Computed values

Calculations on monoclinic CuNb₂F₁₄ (C2, #5) with r²SCAN+rVV10 yield an energy of formation of -2.70 eV per atom.

Calculations on rhombohedral BiAl(BO₃)₂ (R-3, #148) with r²SCANh yield an energy of formation of -2.49 eV per atom.

With r²SCAN+rVV10, we obtain for monoclinic Cs₄Li₂SiAs₂Te₂ (P2/c, #13) an energy of formation of -0.89 eV per atom.

With HSE06, we obtain for Sr2Ta2O7 (Cmcm) an energy of formation of -3.15 eV per atom.

With r2SCAN, we obtain for monoclinic Ca₂MoO₅ (C2, #5) an energy of formation of -2.80 eV per atom.

With r2SCAN, we obtain for monoclinic Rh₇In₃ (C2/m, #12) an energy of formation of -0.22 eV per atom.

With r²SCAN+rVV10, we obtain for trigonal K₃Na₃Bi₇Te₁₄ (P3m1, #156) an energy of formation of -0.61 eV per atom.

With r²SCAN+rVV10, we obtain for K3YRh2Te6 (C2/m) an energy of formation of -0.95 eV per atom.

With r²SCAN+rVV10, we obtain for MgZn3As4 (P21) an energy of formation of -0.28 eV per atom.

With r2SCAN, we obtain for rhombohedral MnTi₃Te₆ (R-3, #148) an energy of formation of -0.79 eV per atom.

Calculations on monoclinic Sr₂Ru₃O₈ (C2/m, #12) with r²SCAN+rVV10 yield an energy of formation of -1.84 eV per atom.

Calculations on NaLi6V8B18F2 (P3m1) with r2SCAN yield an energy of formation of -0.90 eV per atom.

Calculations on triclinic CaTi₄Sn₃O₁₂ (P-1, #2) with PBEsol yield an energy of formation of -2.57 eV per atom.

With r2SCAN, we obtain for orthorhombic Ru₈In₂₄H (Immm, #71) (without spin polarization) an energy of formation of -0.21 eV per atom.

Calculations on tetragonal BaAgTeF (P4/mmm, #123) with r²SCAN+rVV10 yield an energy of formation of -2.17 eV per atom.

Calculations on tetragonal CsPt₄Si₄ (I4/m, #87) with r2SCAN yield an energy of formation of -0.67 eV per atom.

Calculations on tetragonal Ni₄Zn₃Si₂ (P4/mmm, #123) with r2SCAN yield an energy of formation of -0.30 eV per atom.

With HSE06+D3, we obtain for monoclinic Bi₇Cu₈Au(P₂Se₆)₈ (C2, #5) an energy of formation of -0.20 eV per atom.

With r²SCANh, we obtain for triclinic Ag₂MoO₅ (P-1, #2) an energy of formation of -1.03 eV per atom.

With r2SCAN, we obtain for La2CoNi (Amm2) an energy of formation of -0.08 eV per atom.

With r2SCAN, we obtain for tetragonal Y₅Ru₃ (P4/ncc, #130) an energy of formation of -0.31 eV per atom.

With r2SCAN, we obtain for double perovskite LiBa₂IO₆ an energy of formation of -2.02 eV per atom.

Calculations on monoclinic ZrTi₄MoO₁₃ (C2/m, #12) with r²SCAN+rVV10 yield an energy of formation of -3.14 eV per atom.

With r2SCAN, we obtain for rhombohedral Rb₃Ac₂AuS₄ (R-3m, #166) an energy of formation of -1.79 eV per atom.